Simulation summary

## Cl-terminated Si<sub>0.5</sub>Ge<sub>0.5</sub>(100)-(2×1) with one Cl per dimer atom, etch step (*Ge)2(*GeCl)SiCl + H(g) → (*Ge)2SiHCl + *GeCl• (H• breaking the Si-Ge dimer bond, from the Si side), Si site with starting neighbours Cl 2.04 Å, Ge 2.38 Å, Ge 2.39 Å, Ge 2.46 Å, the 2.46 Å bond being cleaved, cell area 1.22 nm²
HSE06-D3(BJ)//r2SCAN+rVV10 results
remark: its k-points omit Γ, so the gap may be too wide; one random arrangement of the alloy
calculated band gap of the thin slab before the reaction step, including surface states: 1.89 eV
slab HOMO energy vs. vacuum before the reaction step: -6.59 eV
lowest unoccupied level of the slab relative to the vacuum level before reaction: -4.69 eV
calculated gap between the highest occupied and lowest unoccupied levels of the thin slab with adsorbed products, including surface states: 1.35 eV